Computed values

## MnCoPtAu (Pmmm)
r2SCAN results
remark: not the ground state
heat of formation: -0.3 eV per atom

## Nb2PbO6 (C2/m, monoclinic)
HSE06 results
calculated lowest direct band-gap energy E_dir: 4.174 eV
GH: 45.94 GPa
VRH-averaged elastic modulus E: 119.1 GPa
Poisson's ratio νH in the Hill approximation: 0.296
longitudinal wave velocity of the polycrystalline aggregate: 5.112 km s⁻¹
polycrystalline transverse sound velocity: 2.751 km s⁻¹
experimental value: Nb2PbO6 (phase not stated): Young's modulus 29 GPa (ceramic, poled); Nb2PbO6 (Amm2): longitudinal speed of sound 2.75 km/s (ceramic, thickness direction of transducer element)